First-principles data

Crystal	Symmetry	Functional	Result
orthorhombic Ga6 Ir1 Sc2	Cmmm, orthorhombic	r2SCAN	bare Drude plasma energy 3.92 eV; minimum principal-axis bare plasma energy ħω_p,min 3.26 eV; energy of the lowest-lying plasmon 15.17 eV; percentage of solar radiation absorbed by an opaque slab 43 %; luminous transmittance of a 10 nm thick film 25 %; width of the hyperbolic region 0.00 eV
cubic Ca1 Mg1 Pt4	F-43m, cubic	r2SCAN	bare Drude plasma energy 4.86 eV; plasmonic figure of merit −ε′/ε″ at 633 nm 0.38; percentage of solar radiation absorbed by an opaque slab 34 %; luminous transmittance of a 10 nm thick film 26 %; average interband contribution to Im(ε) in the 800–2500 nm range 39